Computed values

Within RPBE, a Ga dangling bond back-bonded to three N atoms near the interface of Si3N4 on the polar faces of GaN (0.6 Å into the GaN from interface 1, the Ga face, (0001), of GaN against Si3N4, total charge 0, reaction: Ga-H + HF → Ga-F + H2) (remark: one path at one site in one model; a doubtful saddle; no saddle lies above both ends; not checked against measurements) is found to have an energy of the transition state relative to the neutral passivated site alone and HF in the gas of 2.32 eV.

a Ga dangling bond back-bonded to three N atoms near the interface of SiO2 on the polar faces of GaN (0.7 Å into the GaN from interface 1, the Ga face, (0001), of GaN against SiO2, total charge 0, reaction: Ga-H + HF → Ga-F + H2) was studied in hybrid DFT (HSE06) (remark: one path at one site in one model; the H2 is bound to the site; an end point may not be fully relaxed; more than one step, with one saddle converged; not checked against measurements), where its energy of the transition state relative to the neutral passivated site alone and HF in the gas equals 0.28 eV.